Simulation summary

formula; system; method; remark; result
gas-phase dissociation nPr → C2H5 + CH2; parent molecule: propyl radical; ωB97M-V//ωB97X-D3(BJ); not checked against measurements; bond dissociation energy at 0 K 4.19 eV
the gas-phase reaction Ni(Me-amd)2 → Ni(CH3NC(CH3)NCH2) + HMe-amd; HMe-amd: N,N'-dimethylacetamidine, Me-amd: N,N'-dimethylacetamidinate; r2SCAN+rVV10//PBE0-D3(BJ); "the same calculation in ωB97M-V missed its lab check on main-group barriers; the saddle lies below the separated products; a bond opens before this saddle, over an unknown barrier"; activation enthalpy at 298 K (one step) 193.5 kJ/mol
β-Si3N4; substitutional O impurity at the N site, on the N site with 3 Si neighbours at a mean 1.74 Å, net spin 1 μB at charge -2 and 0 μB at charge -3, in a metastable form at charge -2; HISS; "it has rearranged away from the named sites; one charge is never the lowest (negative U); such values missed their lab check"; "relaxation energy (charge -2, from the geometry of charge -3) 1.02 eV; Huang Rhys factor (charge -2, from the geometry of charge -3) 16; effective phonon energy (charge -2, along the -2/-3 configuration coordinate) 55 meV; relaxation energy (charge -3, from the geometry of charge -2) 1.03 eV; Huang Rhys factor (charge -3, from the geometry of charge -2) 16; effective phonon energy (charge -3, along the -2/-3 configuration coordinate) 59 meV"
amorphous In-Ga-Zn-O (In:Ga:Zn = 10:1:1); "O atom (bonded to 4 In; 2.63 Å from the defect) at an O vacancy (charge +2; the missing O was bonded to 4 In; nearest metals In at 2.3 Å, In at 2.4 Å, In at 2.4 Å, In at 2.8 Å and In at 3.4 Å)"; DFT (r2SCAN); "such values missed their lab check; a learned potential made the glass"; "quadrupole coupling C_Q of ¹⁷O 3.71 MHz; field-gradient asymmetry η 0.85"
Si substituted for one Ta atom 0.6 Å beneath the N-terminated (10-11) surface of ε-TaN; -; RPBE on rescaled rev-vdW-DF2 geometries; the same calculation in rev-vdW-DF2 missed its lab check on pure metals; substitution energy (Si taken from solid Si, Ta returned to solid Ta) 1.23 eV
amorphous In-Ga-Zn-O (In:Ga:Zn = 1:1:2); "Zn atom (bonded to 4 O; 3.30 Å from the defect) at interstitial H (charge +1; as a hydroxyl; nearest metals In at 2.5 Å, Zn at 2.5 Å, Zn at 2.5 Å, Ga at 2.9 Å and In at 3.2 Å)"; DFT (r2SCAN); "such values missed their lab check; a learned potential made the glass"; "quadrupole coupling C_Q of ⁶⁷Zn 28.2 MHz; field-gradient asymmetry η 0.26"
5-layer stack of MoS2 in AbA CaC BcB CbC BaB stacking; sites lettered from the bottom, anions in capitals; DFT (LDA); not checked against measurements; "valence band maximum relative to the vacuum above -5.452 eV; conduction band minimum relative to the vacuum above -4.671 eV"
CH(CH2CH3)CH2CH2CH2CH2 ring adsorbed on Ru(0001); -; detailed balance with unit sticking on r2SCAN+rVV10//rev-vdW-DF2; the same calculation in rev-vdW-DF2 missed its lab check on binding energies; "log10 of the desorption rate constant in s⁻¹ (200 °C) 5.4; log10 of the desorption rate constant in s⁻¹ (300 °C) 7.4; log10 of the desorption rate constant in s⁻¹ (400 °C) 8.7"
the reaction Ir(EtCp)(cod)(g) + 30 H2O(g) → Ir(s) + 15 CO2(g) + 81/2 H2(g); cod: 1,5-cyclooctadiene; r2SCAN+rVV10//rev-vdW-DF2; this method missed its lab check, putting depositions too far uphill; "electronic reaction energy 17.59 eV; reaction free energy with each gas at 1 bar (200 °C) -2.40 eV; reaction free energy with each gas at 1 bar (300 °C) -5.07 eV; reaction free energy with each gas at 1 bar (400 °C) -7.84 eV"
the gas-phase dissociative electron attachment e⁻ + Ru(EtCp)(dmpd) → Ru(EtCp)⁻ + dmpd; dmpd: 2,4-dimethylpentadienyl; PBE0-D3(BJ)//ωB97X-D3(BJ); "not checked against measurements; a ground state's spin is unsure"; thermochemical threshold energy at 0 K 4.59 eV
Si(001)-(2×1) with H on the surrounding sites and one subsurface P atom right under the reaction site; reaction SiH2Cl2(g) → SiH2Cl* + Cl* (dissociative adsorption) at the two atoms of one dimer (bare Si and bare Si), 2.36 nm² cell; rev-vdW-DF2//r2SCAN+rVV10; "r2SCAN+rVV10 missed its lab check on barriers; a lower path may exist"; "activation barrier (from the adsorbed state) 0.23 eV; transition-state energy (relative to the separated reactants) -0.09 eV; reverse barrier (from an intermediate) 1.33 eV; overall barrier (largest rise from any state to a later one) 0.23 eV"
gaseous GeHI2⁺; singlet, cation of: diiodogermyl radical; ωB97X-D3(BJ); -; "Hirshfeld charge on the Ge atom 0.50 e; Hirshfeld charge on the H atom 0.04 e; Hirshfeld charge on each I atom 0.23 e"
Au on Mo's site in free-standing monolayer 2H-MoTe2; -; hybrid DFT (HSE06); such values missed their lab check; "transition level above valence band (+2/+1) -0.34 eV; transition level below conduction band (+2/+1) 1.91 eV; transition level relative to the vacuum level (+2/+1) -5.56 eV; transition level above valence band (+1/0) 0.23 eV; transition level below conduction band (+1/0) 1.34 eV; transition level relative to the vacuum level (+1/0) -4.98 eV"
*SiFI → *SiF + *I on CoSi2(111) (Si-terminated); -; rev-vdW-DF2; not checked against measurements; reaction energy (each species adsorbed separately) -0.36 eV
hydrogenated amorphous silicon carbide (SiC:H) with 42% H (modelled as Si40C44H60); one N2 molecule, at one cell's bottleneck, centred 1.63 Å from the nearest atom of the undisturbed glass, closest contact N to H 2.06 Å, at the transition state; r2SCAN+rVV10; "the glass is a bond-switching model; the top is approximate, as no saddle converged"; "harmonic wavenumber of the guest with the glass held still (highest mode) 2470 cm-1; harmonic wavenumber of the guest with the glass held still (2nd highest mode) 300 cm-1; harmonic wavenumber of the guest with the glass held still (3rd highest mode) 230 cm-1; harmonic wavenumber of the guest with the glass held still (4th highest mode) 180 cm-1; harmonic wavenumber of the guest with the glass held still (5th highest mode) 160 cm-1"
Sr/Hf co-substituted wurtzite GaN with cation-site fractions of 25% Sr and 25% Hf; stress-free, one quasi-random Ga24Sr12Hf12N48 cell, single domain; DFT (r2SCAN); not checked against measurements; "elastic constant C11 188 GPa; elastic constant C12 114 GPa; elastic constant C13 92 GPa; elastic constant C33 161 GPa; elastic constant C44 56 GPa"
the gas-phase reaction RhF6 → RhF5 + F; -; PBE0-D3(BJ); not checked against measurements; "reaction enthalpy at 298 K 192.4 kJ/mol; reaction entropy at 298 K and 1 bar 166 J/(mol K)"
amorphous SiO2 with 4.1 OH per nm²; band of the Si-H stretch of SiH2 bonded to I and O (2 modes per cell) at the reacting site after the step O-H* + SiH2I2 → O-SiH2I* + HI, 1.5 nm² cell; rev-vdW-DF2; "such values missed their lab check in r2SCAN+rVV10; one small patch, and a learned potential made the glass; the product may have lower forms"; harmonic wavenumber (intensity-weighted mean) 2197 cm-1
the reactant complex of the gas-phase reaction MoO2Br2 + SiH3NHSiH3 → MoO(N(SiH3)2)(OH)Br2; "singlet; second reactant: a molecular model of an imide bridge; surface modeled: silicon nitride"; PBE0-D3(BJ)//ωB97X-D3(BJ); not checked against measurements; enthalpy at 298 K relative to the separated reactants -35.6 kJ/mol
4H-SiC(0001), with one OH on each top Si atom; "surface O atom (bonded to H and Si, and to Al of the adsorbate; donating an H bond to O; 0.1 Å above the adsorbate-free surface's top heavy atom) beside intact adsorbed AlMe2Cl, coverage 1.02 per nm²"; HSE06 ΔSCF on r2SCAN+rVV10 geometries; "its lab check passed, but had no case like this; an idealized termination"; core-level O 1s binding energy (from the vacuum level of the adsorbate-free surface, calibrated to one measured line) 537.48 eV
amorphous In-Ga-Zn-O (In:Ga:Zn = 4:2:3); "O atom (bonded to 3 In and 1 Zn; 3.32 Å from the defect) at interstitial H (charge -1; as H on metal; nearest metals Zn at 1.6 Å, In at 2.1 Å, In at 2.9 Å, In at 3.0 Å and In at 3.1 Å)"; HSE06 on r2SCAN geometries; "such values missed their lab check; a learned potential made the glass; usually not the lowest form at this charge"; quadrupole coupling C_Q of ¹⁷O 2.24 MHz
amorphous In-Ga-Zn-O (In:Ga:Zn = 2:2:1); "O atom (bonded to 1 In and 2 Ga; 2.16 Å from the defect) at interstitial H (charge -1; as a hydroxyl; nearest metals Ga at 2.4 Å, In at 2.6 Å, In at 2.7 Å, In at 3.2 Å and In at 3.2 Å)"; DFT (r2SCAN); "not checked against measurements; a learned potential made the glass; metals trap two of the electrons, and in HSE06 such forms are almost never as stable as charge +1; includes a lasting rearrangement of the glass; without the cell's charged background, about 0.2 eV higher per unit of positive charge; with the core hole its sign may differ"; "initial-state O 1s binding-energy shift (relative to its element's mean in the defect-free film) -0.15 eV; initial-state O 1s binding-energy shift (relative to the same atom without the defect) -0.23 eV"
aqueous conversion of [RuO(HO2)(O2)(OH)(H2O)] (trigonal bipyramidal, triplet, ligand bound by 2 O, protonated at O) to [RuO(O2)2(H2O)3] (octahedral, triplet, ligand bound by 2 O); "balanced by liquid water; ligand, in any protonation state: peroxide"; PBE0-D3(BJ)/SMD//B3LYP-D4 with no outer waters; "not checked against measurements; a ligand is largely a radical, so the oxidation state is only formal"; standard Gibbs energy change at 25 °C 45.8 kJ/mol
Ge (Fd-3m) with Bi on 0.463% of the Ge sites (2.0×10²⁰ cm⁻³); periodic array of neutral dopants, at the undoped r2SCAN lattice, no spin-orbit coupling, conduction band edge taken at L; TASK on r2SCAN geometries; not checked against measurements; "band velocity relative to the undoped band's (corrected for the array's band folding, at the Fermi surface) 0.95; spectral weight kept by the unfolded band (at the Fermi surface) 90 %; share of the band on Bi (at the Fermi surface) 3.0 %; share of the band on the replaced atom before doping (at the Fermi surface) 0.5 %"